Formula, Symmetry, Case, Functional, Work function φ [eV], expt.
Sr₂CuZnO₂Se₂(0001) surface, P3m1, Sr termination above O, r2SCAN, 2.28, -
Y₁₂Ni₆Pb(100) surface, Im3̄, Ni termination above 4 Y and Y₄Ni₄Pb, r2SCAN, 3.26, -
NiV₂S₄(100) surface, C2/m, Ni termination above S, r2SCAN, 4.12, -
ZrMn6Ge6, P6/mmm, "(10-11) surface, ending in 2 Ge over 3 Mn", r2SCAN, 4.57, -
MnFeGa(001) surface, I4mm, Ga termination above Fe, r2SCAN, 4.09, -
TiCoAs, Pnma, "(210) surface, ending in As over Ti", r2SCAN, 4.32, -
YCo₃(011̄2) surface, R3̄m, 3 Co termination above Y, r2SCAN, 3.46, -
alpha′-Ag₃In(100) surface, -, AgIn termination above 2 Ag, r2SCAN, 4.24, -
PdCrTeO6, P42nm, "(110) surface, ending in 2 O over O", r2SCAN, 6.48, -
BaAgZn(101̄0) surface, P6̄m2, a half-occupied layer of Zn termination above Ag, r2SCAN, 3.50, -
Ba2Rh3IrGe4, P-4m2, "(001) surface, ending in half a plane of Ba over Ge and RhIr", r2SCAN, 1.42, -
Ca5Rh2, C2/c, "(110) surface, ending in Ca over Rh", r2SCAN, 2.74, -
CaSc₃Rh₄(011̄2) surface, R3̄m, 2 Rh termination above 2 Sc, r2SCAN, 4.17, -
low-temperature LaIr₂Si₂(001) surface, -, a half-occupied layer of La termination above Si, r2SCAN, 2.28, -
CaPd₄Ag(110) surface, F4̄3m, a half-occupied layer of Pd termination above CaPd₂Ag, r2SCAN, 4.14, -
La2Au4Zn3Al, P-4m2, "(001) surface, ending in half a plane of Au over Zn", r2SCAN, 4.23, -
CaIrIn₄(100) surface, Pmma, In termination above CaIrIn, r2SCAN, 3.94, -
C36 Laves phase HfZn₂(101̄1) surface, -, Hf termination above Hf and Zn, r2SCAN, 3.83, -
AlB2-type ZrB₂(0001) surface, -, Zr termination above 2 B, r2SCAN, 4.60, "work function 4.58 eV (single crystal, (0001) face)"
Y₄MgAg₂Zn(101̄1) surface, R3̄m, Mg termination above Y, r2SCAN, 3.14, -
C15 ZrZn₂(100) surface, Fd3̄m, Zr termination above 2 Zn, r2SCAN, 3.16, -
YSc₅In₆(001) surface, Immm, Sc₂In₂ termination above Sc₂In₂, r2SCAN, 3.82, -
Ba₂GaSn₃(201̄) surface, Cm, Sn termination above Ba, r2SCAN, 3.65, -
Y₃In₅(111) surface, Cmcm, In termination above In and Y, r2SCAN, 4.04, -